Calculated properties

Compound, Space group, Case, Theory, Remark, Result
reaction CH₂CC* + O* → CHCC* + OH* on the Ru(101̄1) surface, -, -, harmonic transition-state theory on rev-vdW-DF2, this method missed its lab check on barriers, "200 °C forward rate constant per site at unit coverages, log10(k/s⁻¹) -3.2; 300 °C forward rate constant per site at unit coverages, log10(k/s⁻¹) -0.3; 400 °C forward rate constant per site at unit coverages, log10(k/s⁻¹) 1.8; log10 of the reverse rate constant in s⁻¹ at 300 °C, per site at unit coverages 2.0"
amorphous SiO₂ with a surface OH density of 4.1 nm⁻², -, "Si atom (in a molecule with no bond to the surface; bonded to C and 3 Cl) of intact adsorbed Si(nPr)Cl3, coverage 0.69 per nm²", r2SCAN on r2SCAN+rVV10 geometries, "one small patch, and a learned potential made the glass; the surface is metastable, as it has a lower form", "Bader effective charge of silicon in the ground state 2.83 e; q_Bader(Si) with the core hole (hole charge included) 2.08 e; number of electrons gained by the adsorbate on core-hole formation from Bader analysis, which overestimates the charge transfer 0.06"
single gas-phase pair of neutral Os atoms, -, "lowest electronic state found, head-on collision, by centre-of-mass energy", scalar-relativistic CCSD(T), "not checked against measurements; lacks spin-orbit coupling, which matters here", distance of closest approach r_0 at E = 1 eV 1.749 Å; distance of closest approach r_0 at E = 3 eV 1.697 Å; distance of closest approach r_0 at E = 10 eV 1.587 Å; distance of closest approach r_0 at E = 30 eV 1.428 Å; distance of closest approach r_0 at E = 100 eV 1.211 Å
wurtzite AlN with Mg on 8.33% of the cation sites and Ge on 8.33% of the cation sites, -, "stress-free, one quasi-random Al40Mg4Ge4N48 cell", DFT-HSE06, -, "ε_⊥(0) relative to c at fixed strain 7.95; static dielectric constant parallel to c at constant strain, ε_∥^S 9.34"
interstitial H near the interface of SiO2 on 4H-SiC(1-100), -, "1.8 Å into the amorphous SiO2 from interface 1, bonded to 1 O at charge +1, bonded to 1 O at charge -1", DFT-HSE06, "one site in one model; the H stays a proton, with its electrons on the stack's own atoms; this method missed its lab check", "Hubbard U of the defect level, U_eff, with q = 0 as the middle charge state 0.02 eV"
amorphous InGaZnO₄ with a low mass density of 5.53 g cm⁻³, -, "O atom (bonded to 3 In and 1 Ga; 2.92 Å from the defect) at an O vacancy (charge 0; the missing O was bonded to 2 In and 1 Ga; nearest metals In at 1.5 Å, Ga at 1.7 Å, In at 2.5 Å, Zn at 3.2 Å and In at 3.5 Å)", HSE06 on r2SCAN geometries, such values missed their lab check; a learned potential made the glass, ¹⁷O NMR quadrupolar coupling parameter C_Q 4.27 MHz
Ta, Im-3m, "Sn migration by the vacancy mechanism, path: the lowest for long-range travel, on Ta's site, paired with a vacancy of Ta", DFT-PBEsol, a rival form or path lies close; this method missed its lab check, "ΔV_m (> 0 if the migration barrier rises under compression) 0.4 Å^3; lowest slope of migration energy vs. tensile biaxial strain in the (110) plane among hop orientations -69 meV/%; strain derivative of the migration barrier for biaxial strain in the (110) plane (tensile positive), maximum over orientations 43 meV/%; smallest signed change in migration barrier per unit tensile strain over all orientations, uniaxial stress along [100] -13 meV/%; maximum strain derivative of the migration barrier over orientations, uniaxial stress along [100] (tensile strain positive) 5 meV/%"
Ta at the Σ5 (001) twist grain boundary in fcc Rh, -, one solute atom per 0.72 nm², RPBE, the same calculation in r2SCAN missed its lab check, "E_seg at the most favorable segregation site, relative to a substitutional site in bulk Rh (negative if bound) -0.17 eV"
Ru_6 on single-layer WS₂, -, unreacted with the surface, DFT-PBEsol, the same calculation in r2SCAN+rVV10 missed its lab check; its magnetic state differs between methods; the flat form isn't level, energy of the heaped or upright form less the flat-lying form -1.54 eV
ligand redistribution SnCl₄(g) + SiH₂Cl₂(g) → SnHCl₃(g) + SiHCl₃(g), -, -, PBE0-D3(BJ)//ωB97X-D3(BJ), not checked against measurements, activation enthalpy at 298 K relative to the separated reactants on the singlet surface 113.9 kJ/mol
gas-phase oxygen atom transfer reaction MoO₂F₂ + CO → MoOF₂ + CO₂, -, -, ωB97X-D3(BJ), -, partial atomic charge (Hirshfeld) on Mo in product 1 0.90 e; r(C–O) for the bond formed in the second product 1.16 Å; MBO(C–O) for the new bond in the second product 2.11; Hirshfeld charge on C in the second product 0.35 e
Si, -, "O–F complex (Oᵢ–Fᵢ), charge 0, spin 1/2, about Cs symmetry, nucleus: Si with 4 Si at 2.34 to 2.36 Å, 5.39 Å from the atom with the most spin, mean of 2 alike", PBEsol on HSE06 geometries, this charge is never the stable one, spin density integrated over the atom's Voronoi cell 0.026 electrons
gaseous Co(iPrCp)2, -, -, PBE0-D3(BJ), a ground state's spin is unsure, magnitude of the dipole moment 0.47 D; HOMO energy level -4.27 eV; computed HOMO-LUMO energy gap 3.21 eV; zero-point vibrational energy 883.6 kJ/mol; standard entropy S° at 298 K 553 J/(mol K); harmonic wavenumber of the strongest infrared band 3045 1/cm
amorphous phase of In-Ga-Zn-O with 1:3:2 cation stoichiometry, -, "Zn atom (bonded to 4 O; 3.27 Å from the defect) at interstitial H (charge -1; as a hydroxyl; nearest metals Ga at 2.4 Å, Zn at 2.6 Å, In at 3.0 Å, Ga at 3.1 Å and Zn at 3.3 Å)", LAK on r2SCAN geometries, "such values missed their lab check; a learned potential made the glass; metals trap two of the electrons, and in HSE06 such forms are almost never as stable as charge +1; includes a lasting rearrangement of the glass", C_Q(⁶⁷Zn) 22.9 MHz
bare RuAl(110), -, "surface Ru atom (bonded to H, 6 Al and 4 Ru, and to Si of the adsorbate; 0.1 Å above the adsorbate-free surface's top heavy atom) beside reacted SiH2I2 (split into SiH (on Ru), H (on Ru), I (on Ru) and I (on Al and Ru)), coverage 1.00 per nm²", RPBE ΔSCF on r2SCAN+rVV10 geometries, "its lab check passed, but had no case like this; its calibration, in a metal, may not carry over; other products may be lower", "Ru 3d5/2 BE (vs. E_F, one-point calibration to experiment) 279.08 eV"
solid Zr(C13H14Si)(NMe2)2 (C13H14Si has SMILES c1c[cH-]c([Si]2(c3cc[cH-]c3)CCC2)c1), -, "molecular crystal, space group P-1, 2 formula units per primitive cell", r2SCAN+rVV10//rev-vdW-DF2, the same calculation in rev-vdW-DF2 missed its lab check on differences between like compounds, "static sublimation energy without vibrational contributions 130.2 kJ/mol; enthalpy of sublimation at 298 K, estimated as the static sublimation energy minus 2RT 125.3 kJ/mol"
SiO2 on Si(001) under 1.5% biaxial tension, -, mean line of the regular Si atoms inside the Si in a stack, HSE06 ΔSCF, one small model of the interface, "XPS binding energy of Si 2p with respect to the silicon valence band edge, calibrated to a single experimental line 99.30 eV"
gaseous WCl4⁻, -, "quartet, anion of: tungsten tetrachloride", PBE0-D3(BJ)//ωB97X-D3(BJ), "the doublet is spin-contaminated, so the true gap may differ much", ΔE_el(quartet → doublet) 0.33 eV
I-covered NiAl(100) surface with Al termination (atomic I adlayer), -, 1.0 nm² cell, optB88-vdW//rev-vdW-DF2, not checked against measurements, "average formation energy per adsorbate with respect to I2 gas, 1.0 adsorbates/nm² -2.24 eV; average formation energy per adsorbate with respect to I2 gas, 2.0 adsorbates/nm² -2.26 eV; average formation energy per adsorbate with respect to I2 gas, 3.0 adsorbates/nm² -2.25 eV; average formation energy per adsorbate with respect to I2 gas, 4.0 adsorbates/nm² -2.26 eV; average formation energy per adsorbate with respect to I2 gas, 5.0 adsorbates/nm² -2.19 eV; average formation energy per adsorbate with respect to I2 gas, 6.0 adsorbates/nm² -2.12 eV"
dissociation step *Al(CH₃)₃Cl → *Al(CH₃)₂Cl + *CH₃ on the Al-terminated (001) facet of theta-phase CuAl₂, -, -, harmonic transition-state theory on r2SCAN+rVV10//rev-vdW-DF2, the same calculation in rev-vdW-DF2 missed its lab check on barriers; the saddle has no imaginary mode on a rigid slab; an earlier saddle may be higher, "log10 of the forward rate coefficient in s⁻¹ at 200 °C 8.3; log10 of the forward rate coefficient in s⁻¹ at 300 °C 9.0; log10 of the forward rate coefficient in s⁻¹ at 400 °C 9.5; log10 of the reverse rate constant in s⁻¹ at 300 °C, per site at unit coverages 3.7"
Al–Cl bond cleavage in Al(CH₃CH(CH₂)CH₃)2Cl* to give Al(CH₃CH(CH₂)CH₃)2* and Cl* on the Al-terminated (110) surface of Al₃Ta, -, -, r2SCAN+rVV10//rev-vdW-DF2, the same calculation in rev-vdW-DF2 missed its lab check; a pose with a barely broken bond is lower; the top lies below the separated reactants or products, activation energy from the adsorbed reactant 0.43 eV
aluminum-doped wurtzite Zn₀.₆₇Mg₀.₃₃O (4.17% of the cation sites) with 2.08% compensating cation vacancies, -, "stress-free, one quasi-random Zn29Mg16Al2O48 cell, single domain", DFT-PBEsol, not checked against measurements, "e33 1.42 C/m²; e31 -0.63 C/m²; e15 -0.45 C/m²; e31,eff of a substrate-clamped thin film -1.40 C/m²"
β-Si₃N₄, P6₃/m, "Na dopant on a Si site (Na_Si), charge -3, no free-carrier scattering, 1e20 defects/cm³", HSE06 (partly with r2SCAN force constants) + T-matrix and Boltzmann transport, the same calculation in r2SCAN missed its lab check on dopants that give free carriers; this method makes the pure crystal's conductivity far too high, "average phonon-defect relaxation rate 1/τ at 2 THz, mass mismatch only 0.0042 ns⁻¹; average phonon-defect relaxation rate 1/τ at 3 THz, mass mismatch only 0.028 ns⁻¹; average phonon-defect relaxation rate 1/τ at 4 THz, mass mismatch only 0.070 ns⁻¹; average phonon-defect relaxation rate 1/τ at 6 THz, mass mismatch only 0.45 ns⁻¹; average phonon-defect relaxation rate 1/τ at 8 THz, mass mismatch only 1.7 ns⁻¹; average phonon-defect relaxation rate 1/τ at 12 THz, mass mismatch only 2.4 ns⁻¹"
V_O in a-In-Ga-O (In:Ga = 1:1), -, 180-atom sample no. 4, DD-PBE0 + transition-state theory with r2SCAN prefactors, a learned potential made the glass; not checked against measurements; corrected for the glass's own relaxation, log₁₀(D / cm² s⁻¹) in charge state +2 at 100 °C -22.9; log₁₀(D / cm² s⁻¹) in charge state +2 at 200 °C -18.2; log₁₀(D / cm² s⁻¹) in charge state +2 at 300 °C -15.2; log₁₀(D / cm² s⁻¹) in charge state +2 at 400 °C -13.1
atomic Mo adsorbed on Mo(110) precovered with 10.7 O per nm², -, 1.12 nm² cell, rev-vdW-DF2, this method missed its lab check on clean surfaces; the layer has a lower arrangement that the search missed, ΔE_form vs. Mo(s) 1.75 eV; weakening of adsorption relative to the clean surface (positive if weaker) 0.63 eV
"one W atom on free-standing monolayer h-BN with a single B vacancy, at 2% biaxial tension", -, -, r2SCAN+rVV10, not checked against measurements; assumes that the spin changes freely; leaving the opening costs more, penetration barrier through the sheet from the landing site 1.13 eV
the gas-phase reaction Ga(SiMe3)Cl2 → GaCl2 + SiMe3, -, -, PBE0-D3(BJ), -, initial-state Ga-Si bond length for the ligand that is lost 2.400 Å; total WMBO to the leaving ligand 0.86; relaxed bond force constant k_relaxed for the bond that dissociates 135 N/m; q_Bader(leaving ligand) in the reactant 0.28 e; vertical electronic dissociation energy (unrelaxed fragments) 304 kJ/mol
hydroxylated m-HfO₂(1̄11) with 2.3 terminal and 2.3 bridging OH groups per nm², -, "band of the bend of OH bonded to two Hf (the lower in wavenumber of 2 such; one mode per cell) at the reacting site before the step OH* + CF3COOH → O2CCF3* + H2O, 1.3 nm² cell", r2SCAN+rVV10, not checked against measurements, absolute IR intensity A per cell (E-field perpendicular to the surface) 35 km/mol
decomposition of I2* to 2 I* on Al-terminated Al₃Ti(110), -, -, harmonic transition-state theory on rev-vdW-DF2, "this method missed its lab check on barriers; no saddle, as the path falls straight to the products; a reactant or product has no intact minimum", "log10 of the reverse rate constant in s⁻¹ at 300 °C, per site at unit coverages 7.4"
"(111)-oriented fluorite-phase NiSi₂, terminated by Si, with fluorine deposited at random positions (8.0 at./nm²) and annealed", -, "mean of 2 samples, cut with its top layer 0.78 Å above the next (Ni) layer, 151 Å² surface cell", LAK + Boltzmann transport, the same calculation in r2SCAN missed its lab check on pure metals, "1 − p, with p the Fuchs specularity parameter (0 for specular reflection) 0.698; Δρ·d per surface, thick-film limit 21.87 μΩ cm nm"
amorphous phase of In-Ga-Zn-O with 5:1:3 cation stoichiometry, -, "O atom (bonded to 2 In, 1 Ga and 1 Zn at 1.86 to 2.41 Å), defect-free, quenched sample 4", LAK on r2SCAN geometries, such values missed their lab check; a learned potential made the glass, ¹⁷O NMR quadrupolar coupling parameter C_Q -3.52 MHz
W(110) with a (2×1) overlayer of 0.5 ML O in threefold hollow sites, -, "reaction Hf(NMe2)4 → C8H23HfN4* + H* (by C-H scission, on the surface's metal atoms; Hf(NMe2)4 = tetrakis(dimethylamido)hafnium), 1.13 nm² cell", r2SCAN+rVV10, -, Bader net atomic charge of the reacting C at the saddle point 0.52 e; Bader net atomic charge of the reacting H at the saddle point -0.21 e